## O vacancy with added F near the GeO2/Ge(001) interface, 0.4 Å from interface 1 on the amorphous GeO2 side
r²SCAN results
remark: one site in one model; a metastable level in HSE06; the same calculation in HSE06 missed its lab check
thermodynamic charge-state transition energy (+1/0) from the top of the germanium valence band: 0.24 eV